{"compound": "As dangling bond (backed by three Ga) with added OH near the interface of HfO2 on GaAs(110)", "system": "1.1-Å depth in GaAs relative to interface 2, where the lower (110) face of GaAs meets HfO2", "method": "HISS", "remark": "one site in one model; shallow levels aren't counted; a lower structure may be missing; the passivant doesn't stay bonded at the defect; the defect moves or rebonds away from this site; its depth differs with its charge", "stable charge with the Fermi level at the VBM of GaAs [e]": -1, "stable charge with the Fermi level at the CBM of GaAs [e]": -2}